Relaxed structures from a DFT study of interstitial H near the interface of nitrided SiO2 on 4H-SiC(11-20)

They can include metastable forms and reference structures, such as a clean host or a free molecule. Learned potentials proposed many of the starting structures, and made any amorphous part.

A periodic cell (C68H5N12O60Si107, charge +1), relaxed in HSE06:
252
Lattice="10.6618 0 0 0 10.0772 0 0.2082 1.0451 27.3764" pbc="T T T"
Si 2.633 0.161 0.608
C 2.724 2.122 0.578
Si 0.951 2.873 0.647
Si 8.013 0.395 0.735
Si 9.952 5.379 0.686
Si 6.199 7.808 0.721
C 6.303 9.681 0.715
Si 6.264 2.844 0.796
Si 4.592 5.275 0.792
Si 0.938 7.835 0.776
N 7.847 2.141 0.929
N 0.874 4.633 0.865
N 6.211 4.594 0.915
N 4.632 7.025 0.925
N 10.016 7.126 0.916
N 1.007 9.596 0.867
C 0.04 2.118 2.142
C 8.935 4.659 2.131
C 3.619 9.649 2.137
Si 0.075 0.23 2.176
Si 5.376 0.254 2.207
Si 3.581 2.734 2.208
Si 8.911 2.768 2.183
C 3.582 4.631 2.231
Si 1.819 5.264 2.205
Si 7.166 5.275 2.205
C 1.879 7.144 2.223
C 7.209 7.162 2.163
Si 3.649 7.742 2.213
Si 8.983 7.789 2.186
C 8.963 9.691 2.165
C 5.344 2.136 2.259
Si 2.72 0.208 3.71
Si 8.069 0.239 3.734
C 2.692 2.107 3.734
Si 0.918 2.742 3.721
Si 9.823 5.274 3.723
Si 0.959 7.784 3.745
Si 6.301 7.789 3.733
C 0.94 9.677 3.746
C 6.288 9.681 3.736
C 8.063 2.141 3.758
Si 6.272 2.758 3.766
C 0.934 4.634 3.751
C 6.285 4.651 3.767
Si 4.496 5.265 3.762
C 4.522 7.165 3.773
C 9.834 7.174 3.756
Si 0.059 0.231 5.277
Si 5.395 0.23 5.27
C 0.049 2.123 5.277
C 5.381 2.125 5.294
Si 3.6 2.741 5.271
Si 8.939 2.752 5.287
C 3.606 4.631 5.293
C 8.94 4.642 5.275
Si 1.829 5.262 5.275
Si 7.167 5.274 5.288
C 1.846 7.159 5.277
C 7.179 7.168 5.28
Si 3.623 7.787 5.286
Si 8.95 7.791 5.281
C 3.616 9.676 5.268
C 8.946 9.68 5.281
C 2.717 2.123 6.822
C 8.048 2.128 6.83
Si 0.941 2.744 6.806
Si 6.272 2.752 6.818
C 0.942 4.632 6.816
C 6.277 4.641 6.828
Si 4.502 5.267 6.817
Si 9.832 5.27 6.807
C 4.511 7.163 6.829
C 9.837 7.165 6.823
Si 0.951 7.788 6.788
Si 6.284 7.791 6.806
C 0.949 9.675 6.825
C 6.279 9.678 6.815
Si 2.724 10.308 6.807
Si 8.055 10.312 6.812
Si 1.836 5.258 8.334
C 1.853 7.156 8.307
Si 3.623 7.792 8.348
Si 8.944 7.79 8.346
Si 5.391 10.313 8.341
C 5.383 2.129 8.355
C 10.712 2.118 8.351
Si 3.608 2.748 8.355
Si 8.938 2.749 8.358
C 3.612 4.639 8.358
C 8.943 4.639 8.355
Si 7.168 5.273 8.351
C 7.169 7.166 8.35
C 3.613 9.679 8.358
C 8.944 9.677 8.36
Si 10.718 10.308 8.355
Si 0.962 7.797 9.782
C 2.715 2.124 9.909
C 8.046 2.133 9.908
Si 0.933 2.73 9.883
Si 6.269 2.756 9.88
C 0.941 4.615 9.872
C 6.279 4.647 9.894
Si 4.506 5.27 9.883
Si 9.829 5.262 9.885
C 4.493 7.172 9.915
C 9.855 7.164 9.887
Si 6.286 7.796 9.879
C 0.954 9.672 9.919
C 6.279 9.682 9.88
Si 2.729 10.31 9.896
Si 8.056 10.316 9.89
C 1.869 7.102 11.307
C 5.387 2.138 11.415
C 10.709 2.119 11.434
Si 3.603 2.745 11.446
C 3.639 4.634 11.422
C 8.933 4.646 11.443
Si 1.861 5.184 11.383
Si 7.156 5.282 11.427
C 7.189 7.18 11.411
Si 8.969 7.809 11.413
C 8.945 9.691 11.44
Si 5.405 10.32 11.407
Si 8.922 2.744 11.453
Si 3.641 7.814 11.461
C 3.603 9.694 11.46
Si 10.716 10.303 11.464
H 0.85 7.136 11.741
C 6.298 9.692 12.947
C 2.67 2.149 13.035
C 8.021 2.132 13.031
Si 0.891 2.718 12.998
Si 6.251 2.77 12.966
C 0.94 4.63 12.95
C 6.269 4.662 13.005
Si 4.487 5.281 12.981
Si 9.847 5.279 12.957
C 4.551 7.168 13.007
C 9.893 7.185 12.981
Si 6.324 7.8 12.959
Si 8.072 10.306 13.002
Si 2.725 10.351 13.012
C 0.953 9.719 13.108
Si 0.919 7.902 13.248
N 5.226 2.144 14.241
N 2.04 7.111 14.243
N 10.567 2.03 14.319
N 3.492 4.63 14.292
N 7.313 7.143 14.264
N 9.008 9.592 14.346
Si 1.888 5.354 14.391
Si 5.363 10.464 14.371
Si 8.981 2.783 14.527
Si 3.65 2.876 14.467
C 8.998 4.682 14.537
Si 7.237 5.381 14.458
Si 3.632 7.833 14.486
Si 8.9 7.836 14.458
C 3.663 9.693 14.481
Si 10.575 10.376 14.601
H 3.163 10.045 15.392
O 6.355 10.119 15.581
O 0.912 5.179 15.693
O 9.64 7.124 15.737
H 8.408 2.285 15.794
O 6.463 4.942 15.799
Si 9.975 5.511 15.915
O 4.191 7.322 15.907
O 3.151 2.534 15.987
O 0.432 9.919 16.091
O 4.16 4.682 17.107
Si 5.739 5.051 17.226
Si 6.392 10.02 17.169
Si 3.34 3.327 17.414
O 9.549 5.073 17.401
Si 4.638 7.597 17.44
O 5.129 9.123 17.608
O 7.763 9.336 17.6
Si 0.531 9.981 17.739
O 6.406 1.42 17.759
O 5.839 6.565 17.76
O 0.414 1.452 18.131
O 1.905 3.58 18.073
O 6.411 3.999 18.234
O 1.946 9.416 18.269
O 4.227 2.51 18.497
O 3.42 7.332 18.455
O 10.065 9.163 18.567
Si 5.833 2.569 18.712
Si 0.951 2.675 19.021
Si 9.872 5.032 18.99
Si 8.516 9.289 19.025
O 0.434 6.042 19.32
O 10.315 3.542 19.42
Si 2.741 8.496 19.35
O 7.889 8.026 19.802
O 8.612 5.501 19.892
O 8.254 10.596 19.947
O 3.945 9.293 20.062
O 6.307 2.335 20.214
O 1.807 2.186 20.289
O 1.783 7.895 20.504
Si 0.655 6.778 20.752
Si 8.428 6.863 20.773
Si 7.199 1.214 20.97
O 9.896 7.396 21.23
O 6.135 10.159 21.449
Si 4.556 9.777 21.475
O 3.734 1.034 21.818
Si 2.349 1.841 21.759
O 1.025 5.701 21.903
O 7.46 6.618 22.028
O 8.046 1.973 22.12
O 1.176 0.98 22.477
O 4.309 8.591 22.539
O 2.668 3.162 22.637
O 9.678 4.113 22.663
O 7 4.223 22.947
Si 8.319 3.279 23.048
Si 0.18 5.149 23.175
Si 6.838 5.799 23.295
O 5.305 6.313 23.555
Si 4.938 7.887 23.845
O 10.187 6.361 23.988
O 6.39 8.532 24.071
Si 1.02 10.849 24.073
Si 2.325 3.39 24.201
O 1.213 4.54 24.245
O 10.134 10.729 24.444
O 1.9 9.592 24.531
O 8.569 2.779 24.573
O 7.694 5.989 24.665
O 1.651 2.061 24.82
O 7.56 10.516 25.031
O 3.603 3.741 25.106
Si 9.099 6.659 25.122
O 3.999 8.227 25.131
O 8.885 8.256 25.061
Si 8.889 1.331 25.2
Si 7.431 8.929 25.208
Si 2.843 9.173 25.77
Si 4.046 3.986 26.633
O 9.536 6.124 26.588
O 6.909 8.396 26.635
O 3.386 10.484 26.626
O 9.163 1.323 26.787
O 5.594 3.465 26.849
H 0.417 3.608 26.79
O 1.885 8.368 26.798
O 4.116 5.61 26.864
H 5.972 11.072 27.201

A periodic cell (C68H5N12O60Si107, net moment 1 μB), relaxed in HSE06:
252
Lattice="10.6618 0 0 0 10.0772 0 0.2082 1.0451 27.3764" pbc="T T T"
Si 2.633 0.17 0.615
C 2.723 2.131 0.58
Si 8.013 0.405 0.742
Si 0.95 2.883 0.654
Si 9.953 5.389 0.695
Si 6.199 7.816 0.728
C 6.302 9.69 0.718
Si 6.263 2.853 0.801
Si 4.591 5.284 0.798
Si 0.939 7.844 0.787
N 7.847 2.151 0.929
N 0.875 4.644 0.869
N 6.211 4.603 0.916
N 4.63 7.035 0.926
N 10.016 7.136 0.918
N 1.007 9.605 0.868
C 0.039 2.128 2.143
C 8.934 4.668 2.134
C 3.62 9.658 2.139
Si 0.076 0.239 2.183
Si 5.376 0.263 2.213
Si 3.581 2.744 2.214
Si 8.91 2.777 2.188
C 3.581 4.641 2.234
Si 1.818 5.273 2.216
Si 7.165 5.284 2.212
C 1.879 7.153 2.231
C 7.209 7.171 2.164
Si 3.65 7.751 2.221
Si 8.984 7.798 2.193
C 8.963 9.701 2.166
C 5.344 2.145 2.259
Si 2.719 0.218 3.717
Si 8.069 0.249 3.74
C 2.691 2.117 3.734
Si 0.917 2.752 3.728
Si 9.822 5.283 3.733
Si 6.301 7.798 3.74
C 0.939 9.686 3.747
C 6.288 9.69 3.736
C 8.062 2.151 3.759
Si 6.271 2.767 3.771
C 0.934 4.645 3.756
C 6.285 4.66 3.768
Si 4.496 5.274 3.771
C 4.521 7.175 3.776
C 9.834 7.184 3.758
Si 0.96 7.794 3.761
Si 0.061 0.24 5.285
Si 5.394 0.239 5.276
C 0.049 2.134 5.277
C 5.379 2.134 5.293
Si 3.598 2.75 5.277
Si 8.939 2.762 5.293
C 3.604 4.64 5.295
C 8.94 4.652 5.277
Si 1.828 5.273 5.288
Si 7.166 5.284 5.295
C 1.845 7.17 5.291
C 7.179 7.177 5.28
Si 3.622 7.797 5.295
Si 8.952 7.801 5.29
C 3.615 9.685 5.267
C 8.946 9.689 5.281
C 2.715 2.133 6.819
C 8.046 2.138 6.827
Si 0.94 2.759 6.815
Si 6.271 2.761 6.823
C 0.944 4.648 6.823
C 6.274 4.65 6.827
Si 4.498 5.277 6.826
Si 9.832 5.281 6.818
C 4.507 7.171 6.829
C 9.84 7.175 6.821
Si 0.953 7.796 6.819
Si 6.282 7.8 6.813
C 0.949 9.683 6.823
C 6.278 9.687 6.812
Si 2.723 10.316 6.813
Si 8.054 10.321 6.817
C 10.704 2.126 8.338
C 7.175 7.174 8.343
Si 5.39 10.321 8.346
C 5.383 2.138 8.352
Si 3.608 2.757 8.358
Si 8.937 2.761 8.362
C 3.606 4.65 8.362
C 8.938 4.65 8.354
Si 1.831 5.28 8.358
Si 7.166 5.282 8.356
C 1.842 7.176 8.355
Si 3.619 7.798 8.361
Si 8.948 7.797 8.35
C 3.615 9.683 8.352
C 8.944 9.685 8.353
Si 10.713 10.327 8.352
C 0.911 4.61 9.847
C 2.724 2.119 9.888
C 8.046 2.138 9.902
Si 0.93 2.71 9.891
Si 6.27 2.766 9.883
C 6.276 4.655 9.891
Si 4.502 5.285 9.891
Si 9.824 5.277 9.892
C 4.514 7.183 9.902
C 9.849 7.175 9.882
Si 6.294 7.801 9.876
Si 0.943 7.853 9.853
C 0.94 9.724 9.9
C 6.285 9.688 9.873
Si 2.733 10.319 9.892
Si 8.061 10.32 9.891
C 5.403 2.143 11.413
C 10.688 2.115 11.438
Si 1.831 4.586 11.431
C 3.672 4.628 11.429
C 8.927 4.643 11.437
Si 7.152 5.287 11.429
C 7.185 7.182 11.403
C 1.86 7.456 11.406
Si 8.97 7.8 11.414
Si 3.674 7.863 11.441
C 3.637 9.739 11.448
C 8.941 9.687 11.434
Si 5.423 10.338 11.405
Si 3.597 2.723 11.451
Si 8.917 2.745 11.455
H 1.833 6.374 11.48
Si 10.711 10.312 11.472
Si 9.842 5.286 12.948
C 9.903 7.174 12.94
C 6.304 9.692 12.944
C 8.02 2.13 13.032
Si 0.878 2.676 13.023
Si 6.254 2.774 12.966
C 0.897 4.579 13.019
C 6.269 4.665 13.007
Si 4.485 5.293 12.983
C 4.562 7.178 12.998
Si 6.33 7.799 12.959
Si 0.985 7.857 12.991
Si 2.716 10.342 13.007
Si 8.077 10.3 13.002
C 2.671 2.132 13.053
C 0.944 9.719 13.099
N 5.225 2.143 14.238
N 2.021 7.105 14.193
N 10.553 1.996 14.341
N 3.487 4.631 14.288
N 7.332 7.138 14.253
N 9.01 9.574 14.337
Si 1.881 5.376 14.387
Si 8.939 7.816 14.416
Si 5.354 10.459 14.359
Si 8.982 2.775 14.529
Si 3.648 2.877 14.46
C 8.997 4.678 14.536
Si 7.244 5.384 14.452
Si 3.595 7.818 14.46
C 3.66 9.68 14.472
Si 10.584 10.338 14.581
H 3.151 10.035 15.376
O 6.345 10.128 15.58
O 0.923 5.182 15.711
O 9.646 7.12 15.726
H 8.385 2.293 15.792
O 6.456 4.95 15.794
Si 9.984 5.514 15.9
O 4.159 7.314 15.895
O 3.158 2.535 15.991
O 0.428 9.903 16.096
O 4.152 4.69 17.114
Si 5.732 5.059 17.213
Si 6.373 10.019 17.161
Si 3.334 3.331 17.407
O 9.55 5.081 17.396
Si 4.617 7.595 17.416
O 5.109 9.121 17.599
O 7.74 9.335 17.609
Si 0.521 9.977 17.728
O 6.389 1.412 17.775
O 5.823 6.573 17.754
O 0.401 1.446 18.139
O 1.899 3.578 18.075
O 6.403 4.005 18.227
O 1.933 9.424 18.285
O 4.216 2.523 18.507
O 3.41 7.334 18.454
O 10.054 9.165 18.572
Si 5.823 2.578 18.706
Si 0.941 2.675 19.015
Si 9.871 5.037 18.976
Si 8.506 9.295 19.022
O 0.435 6.043 19.324
Si 2.737 8.497 19.346
O 10.309 3.548 19.421
O 7.886 8.038 19.817
O 8.615 5.509 19.89
O 8.249 10.604 19.949
O 3.941 9.294 20.065
O 6.303 2.352 20.214
O 1.792 2.194 20.295
O 1.788 7.894 20.511
Si 0.657 6.779 20.751
Si 8.431 6.868 20.771
Si 7.192 1.227 20.962
O 9.899 7.395 21.237
Si 4.551 9.784 21.471
O 6.128 10.174 21.45
O 3.724 1.039 21.819
Si 2.341 1.847 21.757
O 1.027 5.705 21.909
O 7.465 6.621 22.031
O 8.039 1.982 22.12
O 1.171 0.987 22.485
O 4.309 8.602 22.543
O 2.665 3.166 22.642
O 9.673 4.122 22.667
Si 8.314 3.285 23.048
O 6.995 4.23 22.956
Si 0.177 5.156 23.177
Si 6.84 5.808 23.298
O 5.306 6.324 23.558
Si 4.939 7.898 23.847
O 10.187 6.367 23.994
O 6.391 8.54 24.074
Si 1.02 10.855 24.08
Si 2.323 3.396 24.205
O 1.207 4.542 24.247
O 1.899 9.598 24.538
O 10.133 10.736 24.451
O 8.568 2.785 24.572
O 7.694 5.997 24.669
O 1.652 2.066 24.827
O 7.561 10.523 25.031
O 3.6 3.752 25.11
Si 9.1 6.666 25.128
O 3.999 8.238 25.134
O 8.885 8.263 25.063
Si 8.888 1.339 25.205
Si 7.431 8.937 25.214
Si 2.843 9.182 25.779
Si 4.044 3.996 26.639
O 9.538 6.134 26.593
O 6.908 8.406 26.639
O 3.387 10.495 26.627
O 9.16 1.332 26.79
O 5.594 3.476 26.85
H 0.42 3.621 26.793
O 1.887 8.377 26.806
O 4.116 5.621 26.867
H 5.972 11.081 27.204

A periodic cell (C68H5N12O60Si107, net moment 1 μB), relaxed in HSE06:
252
Lattice="10.6618 0 0 0 10.0772 0 0.2082 1.0451 27.3764" pbc="T T T"
Si 2.636 0.164 0.611
C 2.726 2.124 0.579
Si 0.953 2.875 0.65
Si 8.016 0.397 0.737
Si 9.956 5.381 0.687
Si 6.203 7.809 0.723
C 6.305 9.682 0.714
Si 6.266 2.845 0.799
Si 4.596 5.277 0.795
Si 0.94 7.837 0.776
N 7.85 2.143 0.925
N 0.878 4.635 0.861
N 6.215 4.595 0.912
N 4.634 7.027 0.92
N 10.019 7.128 0.911
N 1.009 9.598 0.863
C 0.042 2.119 2.139
C 8.938 4.659 2.127
C 3.623 9.65 2.134
Si 0.079 0.231 2.178
Si 5.379 0.255 2.209
Si 3.584 2.736 2.212
Si 8.913 2.768 2.184
C 3.585 4.633 2.229
Si 1.822 5.264 2.207
Si 7.169 5.275 2.207
C 1.883 7.145 2.217
C 7.213 7.162 2.159
Si 3.653 7.743 2.213
Si 8.987 7.79 2.187
C 8.967 9.692 2.161
C 5.347 2.137 2.256
Si 2.723 0.208 3.713
Si 8.073 0.239 3.736
C 2.694 2.107 3.731
Si 0.92 2.742 3.724
C 0.938 4.634 3.747
Si 9.826 5.274 3.726
Si 0.964 7.784 3.747
Si 6.305 7.788 3.734
C 0.943 9.677 3.742
C 6.291 9.681 3.732
C 8.066 2.141 3.755
Si 6.274 2.757 3.768
C 6.289 4.651 3.763
Si 4.5 5.265 3.765
C 4.526 7.165 3.767
C 9.838 7.174 3.752
Si 0.063 0.229 5.281
Si 5.398 0.229 5.272
C 0.051 2.122 5.272
C 5.383 2.124 5.289
Si 3.602 2.74 5.275
Si 8.942 2.751 5.289
C 3.609 4.63 5.288
C 8.944 4.641 5.271
Si 1.832 5.261 5.278
Si 7.17 5.274 5.29
C 1.851 7.158 5.27
C 7.184 7.167 5.274
Si 3.628 7.786 5.285
Si 8.956 7.79 5.285
C 3.619 9.675 5.263
C 8.949 9.678 5.277
C 2.718 2.121 6.816
C 8.05 2.127 6.824
Si 0.942 2.742 6.81
Si 6.273 2.751 6.82
C 0.945 4.63 6.81
C 6.28 4.64 6.823
Si 4.503 5.266 6.819
Si 9.836 5.269 6.811
C 4.517 7.161 6.817
C 9.845 7.163 6.816
Si 0.959 7.785 6.793
Si 6.291 7.789 6.808
C 0.952 9.673 6.82
C 6.282 9.677 6.81
Si 2.726 10.305 6.809
Si 8.059 10.309 6.816
C 5.382 2.127 8.348
C 10.713 2.113 8.346
Si 1.835 5.26 8.338
C 1.854 7.156 8.301
C 7.187 7.164 8.337
Si 3.628 7.786 8.347
Si 5.392 10.31 8.343
Si 3.606 2.746 8.357
Si 8.94 2.747 8.36
C 3.612 4.636 8.351
C 8.946 4.637 8.35
Si 7.173 5.272 8.352
Si 8.958 7.786 8.352
C 3.615 9.676 8.351
C 8.948 9.675 8.355
Si 10.722 10.301 8.363
Si 0.972 7.777 9.816
C 2.711 2.119 9.899
C 8.046 2.129 9.899
Si 0.93 2.731 9.885
Si 6.269 2.754 9.879
C 0.938 4.611 9.866
C 6.282 4.643 9.887
Si 4.509 5.269 9.88
Si 9.832 5.264 9.89
C 4.538 7.168 9.879
C 9.858 7.161 9.888
Si 6.307 7.793 9.87
C 0.951 9.665 9.916
C 6.285 9.681 9.872
Si 2.724 10.302 9.897
Si 8.062 10.311 9.894
C 1.945 7.089 11.235
C 5.38 2.137 11.404
C 10.7 2.121 11.426
Si 3.594 2.749 11.439
Si 8.919 2.747 11.448
C 3.629 4.631 11.41
C 8.928 4.645 11.438
Si 1.846 5.22 11.381
Si 7.155 5.285 11.425
C 7.196 7.181 11.406
Si 3.66 7.792 11.414
Si 8.989 7.8 11.433
C 3.605 9.687 11.445
C 8.946 9.688 11.44
Si 5.396 10.317 11.399
Si 10.722 10.299 11.475
H 1.319 7.487 12.016
C 0.926 4.635 12.942
C 6.287 9.693 12.936
C 2.66 2.15 13.021
C 8.007 2.134 13.014
Si 0.876 2.723 12.995
Si 6.242 2.773 12.955
C 6.257 4.663 12.999
Si 4.474 5.284 12.967
Si 9.838 5.294 12.956
C 4.554 7.166 12.983
C 9.851 7.175 12.998
Si 6.318 7.798 12.952
Si 2.7 10.343 12.993
Si 8.057 10.311 12.994
C 0.935 9.763 13.105
Si 0.684 8.033 13.724
N 5.214 2.147 14.23
N 2.049 7.104 14.239
N 10.546 2.053 14.322
N 3.479 4.633 14.284
N 7.275 7.153 14.279
Si 3.635 2.881 14.445
Si 1.87 5.369 14.373
N 8.962 9.619 14.357
Si 5.343 10.465 14.351
Si 8.96 2.784 14.513
C 8.968 4.674 14.527
Si 7.216 5.393 14.453
Si 3.623 7.828 14.451
Si 8.879 7.843 14.481
C 3.65 9.69 14.461
Si 10.555 10.382 14.601
H 3.148 10.038 15.372
O 6.325 10.133 15.578
O 0.875 5.197 15.676
H 8.374 2.279 15.773
O 6.446 4.944 15.801
O 9.513 7.077 15.804
Si 9.931 5.484 15.912
O 4.213 7.343 15.883
O 3.14 2.539 15.975
O 0.397 10.027 16.137
O 4.137 4.693 17.111
Si 5.717 5.063 17.219
Si 6.378 10.034 17.158
Si 3.323 3.33 17.395
O 9.55 5.006 17.409
Si 4.627 7.615 17.417
O 5.124 9.136 17.62
O 7.75 9.35 17.596
O 6.402 1.429 17.765
O 5.813 6.573 17.77
Si 0.503 10.024 17.764
O 1.89 3.579 18.068
O 0.358 1.473 18.228
O 6.385 4.014 18.24
O 1.927 9.467 18.289
O 3.395 7.367 18.428
O 4.209 2.512 18.484
O 10.051 9.169 18.583
Si 5.813 2.58 18.702
Si 9.869 5.043 18.99
Si 8.5 9.302 19.018
Si 0.953 2.704 19.055
O 0.414 6.084 19.299
Si 2.729 8.523 19.337
O 10.344 3.588 19.498
O 7.87 8.046 19.809
O 8.605 5.521 19.889
O 8.239 10.611 19.942
O 3.936 9.308 20.065
O 6.28 2.343 20.213
O 1.846 2.221 20.304
O 1.78 7.914 20.499
Si 0.644 6.803 20.735
Si 8.42 6.881 20.767
Si 7.184 1.227 20.96
O 9.887 7.416 21.23
Si 4.555 9.779 21.474
O 6.132 10.165 21.453
O 3.737 1.032 21.847
Si 2.366 1.856 21.77
O 1.013 5.717 21.884
O 7.459 6.629 22.03
O 8.034 1.986 22.111
O 1.177 1.007 22.48
O 4.312 8.585 22.533
O 2.691 3.173 22.652
O 9.675 4.122 22.664
O 6.998 4.232 22.948
Si 8.315 3.287 23.042
Si 0.178 5.164 23.161
Si 6.84 5.809 23.295
O 5.305 6.317 23.561
Si 4.938 7.891 23.844
O 10.186 6.373 23.981
O 6.389 8.537 24.071
Si 1.019 10.867 24.074
Si 2.325 3.406 24.207
O 1.216 4.559 24.229
O 10.133 10.737 24.44
O 1.904 9.612 24.528
O 8.565 2.784 24.566
O 7.698 5.996 24.665
O 1.641 2.081 24.826
O 7.559 10.52 25.024
O 3.6 3.753 25.113
Si 9.103 6.666 25.12
O 3.995 8.236 25.125
O 8.886 8.263 25.058
Si 8.887 1.337 25.197
Si 7.431 8.934 25.208
Si 2.842 9.184 25.769
Si 4.047 3.991 26.641
O 9.544 6.13 26.583
O 6.911 8.401 26.633
O 3.389 10.492 26.622
O 9.161 1.326 26.783
O 5.596 3.469 26.848
H 0.424 3.612 26.789
O 1.882 8.376 26.79
O 4.12 5.616 26.865
H 5.975 11.073 27.2
